First-principles data

With DFT-r2SCAN, we obtain for MoPd3 (I4/mmm) an average Bader charge of Mo of 1.03 e and an average Bader charge of Pd of -0.34 e.

Calculations on Cu2ZrTeSeS (C2/m, no. 12) with DFT-r2SCAN yield an occupied Te 5p band center relative to the valence band maximum of -3.65 eV, a Se 4p orbital occupancy per atom of 4.6, an occupied Se 4p band center relative to the valence band maximum of -3.75 eV, a S 3p orbital occupancy per atom of 4.7 and an occupied S 3p band center relative to the valence band maximum of -4.09 eV.

With DFT-r2SCAN, we obtain for NaMg4As3 (R-3m) a valence-band separation Ev1 − Ev2 of 0.00 eV.

With r²SCAN+rVV10, we obtain for SnOF2 (Pca21, no. 29) an effective hole mass along the crystallographic c axis of 3.3 m_e and a hole effective mass along the a axis of 6.1 m_e.